HSE06-D3//r2SCAN+rVV10 gives AlMe3 adsorbed on bare α-quartz SiO2(0001), closed by siloxane bridges (coverage 0.70 per nm², intact) (remark: not checked against measurements; counts from the monomer, though the vapour can be largely dimers) an E_ads (negative for stable adsorption) of -0.62 eV. optB88-vdW//rev-vdW-DF2 gives Cu(hfac)(vtms) adsorbed on Cu(111) (hfac: hexafluoroacetylacetonate, vtms: vinyltrimethylsilane, SiC5H12) (remark: the same calculation in rev-vdW-DF2 missed its lab check) an adsorption energy (negative values indicate binding) of -1.57 eV and a formation energy (against Cu(s), CH4(g), SiH4(g), H2O(g), HF(g) and H2(g)) of 10.98 eV. HISS predicts that O interstitial in amorphous In-Ga-Zn-O (In:Ga:Zn = 4:1:1) (site where the 0 charge state forms a peroxide anion, one O coordinated to three In at 2.22, 2.30 and 2.30 Å, the other to two In at 2.16 and 2.17 Å) (remark: a learned potential made the glass; not checked against measurements, and a related check on crystals missed; one site in one model; includes a lasting rearrangement of the glass) has a (2-/0) level's depth below the conduction band minimum of 1.12 eV and a (2-/0) level relative to the valence band maximum of 1.86 eV. PBEsol predicts that LiPt7 [Fm-3m] (relaxed using the r2SCAN functional) has a ballistic-limit conductance per cross-sectional area, current crossing the (001) plane of 1.42 ×10¹⁵ S/m², a ballistic-limit conductance per cross-sectional area, current crossing the (110) plane of 1.42 ×10¹⁵ S/m² and a ballistic-limit conductance per cross-sectional area, current crossing the (111) plane of 1.34 ×10¹⁵ S/m². one-shot HSE06 on r2SCAN+rVV10 orbitals and geometries predicts that a vacuum-separated ZrO2 (-111) slab containing 5 cation layers and constructed from the monoclinic structure (space group P21/c) (6 H2O adsorbed on each surface per 44 Å² cell) (remark: the same calculation in r2SCAN+rVV10 missed its lab check) has a surface formation energy (mean of both faces, relative to the crystal and free H2O at 0 K) of -0.6 J/m2 and a total-energy change on adsorption per H2O added to the pristine slab (negative if stabilizing) of -0.779 eV. CCSD(T)//ωB97X-D3(BJ) gives Ni(CH2CHCH2)Cp + BH3 → NiHCp + BH2CH2CHCH2 (ligand exchange, gas phase) (remark: not checked against measurements; a large T1 diagnostic) a ΔH of reaction at 298 K of 148.9 kJ/mol. r2SCAN gives a Ga atom (neighbours O at 1.84, 1.84, 1.86 and 1.90 Å; nearest metal Ga at 3.16 Å; 4.13 Å from the defect) at an O vacancy (charge +1; the missing O was bonded to 4 Ga; nearest metals Ga at 1.7 Å, Ga at 2.1 Å, Ga at 2.2 Å, Ga at 2.3 Å and Ga at 3.3 Å) in amorphous form of Ga2O3 (remark: a learned potential made the glass; this form is never the stable one in HSE06) an integrated s spin density within the atom's PAW sphere of 0.006 electrons, a l = 1 projected spin population in the atom's PAW augmentation sphere of 0.005 electrons and a local d spin magnetization in the PAW sphere of 0.001 electrons. binary-encounter-Bethe (BEB) theory on Hartree-Fock orbitals with an ωB97M-V threshold predicts that gaseous HfMeF3 (name: trifluoro(methyl)hafnium) (remark: not checked against measurements; Hartree-Fock's electronic state may differ from DFT's) has a total electron-impact ionization cross section Q_ion(100 eV) of 8.84 Å², a total electron-impact ionization cross section Q_ion(200 eV) of 7.81 Å², a total electron-impact ionization cross section Q_ion(500 eV) of 5.01 Å² and a total electron-impact ionization cross section Q_ion(1000 eV) of 3.16 Å².